First-principles data

OH⁻ attack on an InF2(H2O)-NHIn(OH)2(H2O) cluster representing InN with In–N bond rupture in aqueous medium, 1 M etchant, +3 explicit H2O, hydrolytic cleavage
functional: ωB97M-V/C-PCM//B3LYP-D4
remark: this method missed its lab check; includes the metal's uptake of water; the metal may hold too few waters; forms with a further bridge, which can be much lower, were left out
Gibbs free energy of association of the separated reactants into the reactant complex at 25 °C: -105.6 kJ/mol
Gibbs free energy of activation for In–N bond cleavage at 25 °C relative to the separated reactants: -52.1 kJ/mol
Gibbs energy ΔG of the post-reactive complex relative to the reactants at infinite separation (25 °C): -120.9 kJ/mol

aqueous cleavage of the Si-O bond of Si(OSiH3)2(O⁻)-OSiH3 (a cluster model of SiO2 in an alkali) by HF, associative attack at 1 molar etchant, with 3 more water molecules included explicitly
functional: ωB97M-V/C-PCM//B3LYP-D4
remark: this method missed its lab check
Gibbs free energy of association of the separated reactants into the reactant complex at 25 °C: -41.5 kJ/mol
G(TS1) − G(separated reactants) for Si–F formation at 25 °C: -23.8 kJ/mol
free energy of the adduct intermediate relative to the isolated reactants at 25 °C: -41.8 kJ/mol
G(TS2) − G(separated reactants) for the Si–O bond-breaking step at 25 °C: 2.6 kJ/mol
Gibbs energy ΔG of the post-reactive complex relative to the reactants at infinite separation (25 °C): -31.2 kJ/mol

aqueous W–N bond cleavage by H2O in WO2(OH)-NHWO2OH (oxidized W nitride surface cluster), 3 extra explicit H2O, pure water, hydrolysis reaction
functional: r2SCAN-D4/SMD//B3LYP-D4
remark: this method missed its lab check; includes the metal's uptake of water; the metal may hold too few waters; forms with a further bridge, which can be much lower, were left out
Gibbs free energy of association of the separated reactants into the reactant complex at 25 °C: -59.2 kJ/mol
Gibbs free energy of activation for W–N bond cleavage at 25 °C relative to the separated reactants: -36.0 kJ/mol
Gibbs energy ΔG of the post-reactive complex relative to the reactants at infinite separation (25 °C): -116.0 kJ/mol

aqueous cleavage of the Si-O bond of Si(OH)2-O in the ring Si(OH)2O(SiH2O)2 (a cluster model of strained SiO2) by two HF, 1 M pre-complexed etchant, +3 explicit H2O, associative route
functional: PBE0-D3(BJ)/SMD//B3LYP-D4
remark: this method missed its lab check
Gibbs free energy of association of the separated reactants into the reactant complex at 25 °C: 21.7 kJ/mol
G(TS1) − G(separated reactants) for Si–F formation at 25 °C: 55.1 kJ/mol
free energy of the adduct intermediate relative to the isolated reactants at 25 °C: 42.0 kJ/mol
ΔG‡ of TS2 (Si–O scission with 3 H transfers, 25 °C) measured from the separated reactants: 49.8 kJ/mol
Gibbs energy ΔG of the post-reactive complex relative to the reactants at infinite separation (25 °C): -2.5 kJ/mol